Simulation summary

crystal	space group	case	method	calculated band gap [eV]	measured
LiSb<sub>3</sub>O<sub>4</sub>Cl<sub>2</sub>	#38	-	HSE06	2.8	-
Ta<sub>2</sub>Nb<sub>7</sub>	#12	+2% biaxial strain in the (100) plane, other dimensions held	HSE12s	0.0	-
SrPdF6	Fm-3m	-	evGW0@PBEsol	7.0	-
BaTa2F6	P-31m	-	PBEsol	0.5	-
Cs<sub>2</sub>TiF<sub>4</sub>Cl<sub>2</sub>	#12	at 1 GPa	HSE06	4.9	-
Mg<sub>2</sub>ZnCdSe<sub>4</sub>	#8	+3% biaxial strain in the (010) plane, other dimensions held	HISS	2.7	-
AgAlS2	P3m1	+1.5% biaxial strain in the (0001) plane	HSE06	2.9	unstrained AgAlS2 (chalcopyrite, I-42d): band gap = 3.13 eV
tetragonal barium peroxide	#139	-0.75% uniaxial strain along [110]	TASK	3.8	-